- monoclinic Ni2IrTe4 (C2/m), 193Ir Mössbauer spectrum: r²SCAN quadrupole splitting (Ir) -0.70 mm/s, field gradient Vzz (Ir) -4.51 ×10²¹ V/m², field gradient's asymmetry (Ir) 0.25
- orthorhombic AgVO3·H2O (Pnma), W at the vanadium position (W_V), in the growth limit that most favours this defect: r2SCAN+rVV10 with HSE06 band edges (remark: further charges may be stable) formation energy with Fermi level at valence band top (charge +1) -0.97 eV
- tetragonal VMn2Pd9 (P4/mmm): r2SCAN+SOC magnetic anisotropy constant 1.02 MJ/m³, magnetic anisotropy energy 0.37 meV per magnetic atom, magnetic anisotropy field 4.9 T, magnetic hardness parameter 2.16, bound on the energy product 55 kJ/m³
- ZnGeAsP (I212121): r²SCAN rms displacement along one axis at 0 K (Zn) 0.046 Å, rms displacement along one axis at 0 K (Ge) 0.040 Å, rms displacement along one axis at 0 K (As) 0.040 Å, rms displacement along one axis at 0 K (P) 0.048 Å
- rock-salt PbSe: r2SCAN+SOC (remark: The undoped crystal's own electrons and holes change the coefficient by 10 μV/K or more up to 10¹⁸ per cm³ at 300 K, up to 10¹⁹ at 600 K and up to 10²⁰ at 900 K, and the second set's often at heavier doping and lower temperature too. Those values hang on the gap, and on giving electrons and holes the same relaxation time. r2SCAN usually makes a gap too narrow. HSE06 gives these bands a gap of 0.14 eV) undoped Seebeck coefficient with scattering by density of states (300 K) -11 μV/K, undoped Seebeck coefficient with scattering by density of states (900 K) -19 μV/K
- triclinic C11H9AuCl3N (P-1): r2SCAN+rVV10 field gradient Vzz (Au) 8.41 ×10²¹ V/m², field gradient's asymmetry (Au) 0.55
- rhombohedral Ca2IrAl (R3m): r2SCAN+rVV10 field gradient Vzz (Ir) 5.28 ×10²¹ V/m², field gradient's asymmetry (Ir) 0.00, quadrupole coupling size (Ir) 104 MHz, highest NQR line (Ir) 52.1 MHz
- HfGeTe (P4/nmm), holes: r2SCAN+SOC (remark: The undoped crystal's own electrons and holes change the coefficient by 10 μV/K or more up to 10²¹ per cm³ at 300 K, up to 10²¹ at 600 K and up to 10²¹ at 900 K, and the second set's often at heavier doping and lower temperature too. Those values, of which some even have their sign reversed, hang on the overlap, and on giving electrons and holes the same relaxation time. r2SCAN can close a real gap. HSE06 gives these bands no gap) Seebeck coefficient at 600 K (doping 1e+18 per cm³) 1 μV/K, Seebeck coefficient at 600 K (doping 1e+19 per cm³) 1 μV/K, Seebeck coefficient at 600 K (doping 1e+20 per cm³) 1 μV/K, Seebeck coefficient at 600 K (doping 1e+21 per cm³) 1 μV/K